Calculated properties

| formula | space group | case | method | remark | result |
|---|---|---|---|---|---|
| BiCuPd14 | Amm2 | - | HSE06 | - | DOS near EF (about ±0.4 eV) 0.947 states/eV per atom |
| pilsenite (Bi4Te3) | R-3m | Be_Bi center (3-fold site), 1 in 16 | r²SCAN+SOC | doubtful: it includes the strain energy of another functional's geometry | substitution energy E_sub 1.89 eV |
| 2H-NbSe2 | - | Al_Nb center, 1 in 8 | N12 | doubtful: the cells may differ in a second way, such as a distortion that only some of them made, so their differences needn't come from the stated change | DOS near EF (about ±0.4 eV) 0.687 states/eV per atom |
| Al4Ni2HfY | Amm2 | (010) surface, 8.1 Å film | GGA-PBEsol | - | E_vac − EF 4.20 eV |